clean Ta(110) surface, adsorbed product of the step RuCp2 → Ru(C5H5)* + C5H5*, 0.81 nm⁻² coverage by r2SCAN on r2SCAN+rVV10 geometries (remark: the product may have lower forms) → work function with the adsorbate 4.00 eV
α-cristobalite SiO2(101) surface with 4.9 single silanol groups per nm², band of the O-H stretch of hydrogen-bonded OH bonded to Si (one mode per cell) at the reacting site before the step Hf-O-H* + Ti(OMe)4 → Hf-O-Ti(OMe)3* + MeOH (earlier: HfCl4 binds at O-H and loses Cl as HCl, then H2O replaces the grafted group's Cl with OH, releasing HCl (three times)), slab model with a cell area of 1.6 nm² by GGA-PBEsol (remark: not checked against measurements; rough, from few k-points) → infrared intensity (per cell, summed over both in-plane directions) 1700 km/mol
SiI adsorbed on Co/Si-terminated CoSi2(110) by r2SCAN+rVV10//rev-vdW-DF2 (remark: the same calculation in rev-vdW-DF2 missed its lab check) → formation energy (against SiH4(g), HI(g) and H2(g)) -2.03 eV
adsorbate-free Si(001)-(2x1), band of the wag of SiH2 bonded to Cl and Ge (one mode per cell) at the reacting site after the step SiH3Cl(g) → SiH2Cl* + H* (at neighbouring atoms of two dimers in one row (bare Si and bare Ge)), slab model with a cell area of 2.4 nm² by r2SCAN+rVV10 (remark: the product may have lower forms) → harmonic wavenumber 788 cm-1, harmonic wavenumber with D in place of H 592 cm-1